Simulation summary

According to r2SCAN+U, Sr$_{2}$FeSbO$_{6}$ (P-1, No. 2) has a distance to the next valence band of its spin of 0.18 eV.
At the r2SCAN+rVV10 shifted to the HSE06 gap level, AgScTe2 (P-4m2) shows a refractive index at long wavelengths of 2.72, an electronic permittivity of 7.38, a refractive index at 589 nm of 3.11, a birefringence at long wavelengths of 0.176, a birefringence at 589 nm of 0.282 and an onset of direct absorption at 1 per μm of 2.56 eV.